{"compound": "PtPd5Cu6", "space_group": "Cmmm", "system": "(010) surface, 6.3 Å film", "method": "r²SCAN", "mean distance to the nearest neighbour [Å]": 2.562, "distance between the film's outermost nuclei [Å]": 4.196, "shortest distance between two atoms [Å]": 2.560}
{"compound": "SrCu3Ge2", "space_group": "C2/m", "method": "vdW-DF3-opt2", "density of states within about 0.4 eV of the Fermi level [states/eV per atom]": 0.406}